Calculated properties

compound, space group, theory, result, measured
ordered In0.2Ga0.8P0.2Sb0.8, "Cm, #8", GGA-PBEsol, lattice constant a 22.29 Å; unit-cell parameter b 4.288 Å; c lattice constant 6.037 Å; density ρ 5.446 g/cm³; average nearest-neighbor distance 2.557 Å; conventional unit cell angle β 105.5 °, -
chalcopyrite zinc germanium arsenide, "I-42d, #122", GGA-PBEsol, lattice constant a 5.661 Å; c lattice constant 11.20 Å, "a = 5.671, c = 11.153 Å (chalcopyrite, 298 K)"